DFT results

Hf(CN2)2 in P4_2/mnm, (001) slab; DFT-r2SCAN; specific surface energy 0.43 J/m^2
LaLuO3 in R-3, (11-20) slab; DFT-r2SCAN; specific surface energy 1.06 J/m^2
Sr3LuScO6 in C2, (10-1) slab; DFT-r2SCAN; specific surface energy 0.54 J/m^2
CaSi4O9 in C2, (100) surface; DFT-r2SCAN; specific surface energy 1.28 J/m^2
Mo2Au2CO2 in R-3m, (0001) slab; DFT-r2SCAN; specific surface energy 0.04 J/m^2
NaMg26Se26I in F-43m, (110) surface; DFT-r2SCAN; specific surface energy 0.51 J/m^2
TiTaFeCoAs2 in Pmm2, (010) slab, no spin; DFT-r2SCAN (remark: may be polar); specific surface energy 2.18 J/m^2
Zn2InTi2TaO10 in Pbcm, (010) slab; DFT-r2SCAN; specific surface energy 0.96 J/m^2
Hf3TaO6 in Cmm2, (110) slab; DFT-r2SCAN; specific surface energy 1.69 J/m^2
CdZn3In2Al2As4S4 in Cmm2, (112) slab; DFT-r2SCAN; specific surface energy 0.54 J/m^2
LuAlF6 in R-3, (10-11) slab; DFT-r2SCAN; specific surface energy 1.02 J/m^2
Ta5CN4 in P-6m2, (20-21) slab; DFT-r2SCAN; specific surface energy 3.03 J/m^2
Sc2VRe3 in R-3m, (0001) slab; DFT-r2SCAN; specific surface energy 2.43 J/m^2
TiVB3 in Cmcm, (170) slab; DFT-PBEsol; specific surface energy 3.72 J/m^2
A15 Mo3Ge, (110) slab; DFT-r2SCAN; specific surface energy 2.48 J/m^2
Ho5Pt4 in Pnma, (100) slab; DFT-r2SCAN; specific surface energy 1.16 J/m^2
pyrochlore Pt2In2O7, (211) slab; DFT-r2SCAN (remark: may be polar); specific surface energy 2.16 J/m^2
Hf9Ta7N24 in R3, (11-20) slab; DFT-r2SCAN; specific surface energy 1.72 J/m^2
Li3Mg2Zn2NbS8 in P-4, (111) slab; DFT-r2SCAN; specific surface energy 0.47 J/m^2
Ti4TaC5 in I4/m, (310) slab; DFT-r2SCAN; specific surface energy 1.71 J/m^2
Ta2WTe in P4/nmm, (001) slab; r2SCAN+rVV10; specific surface energy 0.29 J/m^2
BaHgCd2GeS6 in Cc, (11-1) surface; DFT-r2SCAN; specific surface energy 0.40 J/m^2
hexagonal-diamond Ge in P6_3/mmc, (0001) slab; DFT-r2SCAN; specific surface energy 1.35 J/m^2; vs lab value: Ge (Fd-3m): surface energy 1.06 J/m² ({111} implied)
Pt3GeBi5 in P31m, (0001) surface; r2SCAN+rVV10; specific surface energy 0.45 J/m^2